With r2SCAN, we obtain for KTaO3 in Pm-3m a calculated energy band gap of 2.62 eV. Experiment gives KTaO3 (Pm-3m) a band gap of 3.6 eV (n-type). Calculations on Ca₂BeN₂ in I4/mmm with GW (G0W0 from r2SCAN) yield a calculated energy band gap of 2.39 eV. With r2SCAN, we obtain for SrSi₄N₆ in Cm a calculated energy band gap of 4.34 eV. Calculations on PdHf₃O₈ in P1 with r2SCAN yield a calculated energy band gap of 1.62 eV.